According to HSE, a vacancy of O next to interstitial H in monoclinic HfO2 (space group P21/c) (charge -2, spin 1/2, on the O site with 4 Hf at a mean 2.20 Å, about C1 symmetry, nucleus: Hf with 1 H at 2.05 Å and 6 O at 2.06 to 2.28 Å, 3.22 Å from the atom with the most spin) (remark: hardly checked against measurements for such a metal; the orbital term is left out, and may be large; the isotropic part lacks core polarization) has a ¹⁷⁷Hf principal hyperfine coupling constant (smallest in magnitude) of 8.96 MHz, a ¹⁷⁷Hf principal hyperfine coupling constant (middle by magnitude) of 16.3 MHz and a ¹⁷⁷Hf HFC principal value A_ii (greatest in magnitude) of 23.7 MHz.